Q: What does r2SCAN+rVV10 give for Fr4Ca3Br10 [I4/mmm]?
A: The mean net atomic charge of Fr from Bader analysis is 0.87 e, the mean net atomic charge of Ca from Bader analysis is 1.55 e and the mean net atomic charge of Br from Bader analysis is -0.81 e.

Q: What does r2SCAN+rVV10 give for Cs3CeY2Se6 [C2/m]?
A: The d_NN(Y–Se) is 2.90 Å, the d_NN(Ce–Se) is 2.98 Å and the d_NN(Cs–Se) is 3.54 Å.

Task: estimate the HSE06 result for Sr2ZnSbO6 [I4/m].
Answer: largest unsigned sphere-projected magnetic moment among oxygen sites 0.21 μ_B

Task: estimate the r2SCAN result for ordered Sc3Se0.5S1.5 [P2_1/m].
Answer: plasma frequency ω_p 1.75 eV, r.m.s. Fermi speed 2.25 ×10⁵ m/s, ρλ 38.5 ×10⁻¹⁶ Ω m², smallest principal plasma frequency 1.47 eV, ħω_p (max) 2.00 eV and resistivity scaling figure of merit ρλ for the best axis 31.3 ×10⁻¹⁶ Ω m²

Task: estimate the r2SCAN result for ScNiRuP2 [I-4m2].
Answer: net magnetization 0.04 Bohr magnetons per atom

Q: What does r2SCAN+rVV10 give for RuIrTe6 [P-1]?
A: The unscreened plasma energy of the conduction electrons is 2.73 eV, the lowest of the three principal unscreened plasma energies is 2.33 eV, the lowest plasmon energy is 18.97 eV, the α_s (opaque sample) is 49 %, the daylight transmittance of a 10 nm film is 20 % and the width of the hyperbolic frequency range is 0.00 eV.

Q: What does r2SCAN give for Sc3Ag2Zn9 [Immm]?
A: The λ_dip (reflectance) is 390 nm and the reflectance R(λ_dip) is 43 %.

Q: What does r2SCAN give for GdAl2Si2 [P-3m1]?
A: The reflectance (λ = 450 nm) is 49 %, the reflectance (λ = 550 nm) is 46 %, the reflectance (λ = 633 nm) is 47 % and the reflectance (λ = 650 nm) is 47 %.